Formula	System	Method	Remark	Result
GaN	Br incorporated on the N sublattice, charge state +2	r2SCAN	-	on-site IFC of Br (isotropic) 11.5 eV/Å²
GaAs	Br incorporated on the As sublattice, charge state +2	r2SCAN	-	on-site IFC of Br (isotropic) 2.7 eV/Å²
Ge	substitutional Br dopant, charge state +1	HSE06	rough, as its electronic state depends on the k-points; rough, as an atom is too loosely held to be harmonic	minimum principal value of the onsite force-constant tensor Φii of the bromine atom 1.2 eV/Å²; middle eigenvalue of the on-site force-constant matrix of Br 1.2 eV/Å²; maximum principal value of the onsite force-constant tensor Φii of the bromine atom 1.9 eV/Å²